{"compound": "KBrCl6", "space_group": "C2/m", "method": "DFT (PBEsol)", "formation enthalpy [eV/atom]": -0.61}
{"compound": "Zn3SSe2", "space_group": "P3m1, #156", "method": "TM", "calculated Eg^dir [eV]": 1.614}
{"compound": "TiFe3Bi3PbO12", "space_group": "R3, #146", "method": "BEEF-vdW", "remark": "doubtful: it includes the strain energy of another functional's geometry", "formation enthalpy [eV/atom]": -1.49}
{"compound": "PdCo2CrN", "space_group": "P4/mmm, #123", "method": "MS1", "spectral reflectance at 589 nm [%]": 47.73, "RI at 589 nm": 3.360, "absorption index k at 589 nm": 2.589, "RI at 193 nm": 1.329, "absorption index k at 193 nm": 1.815}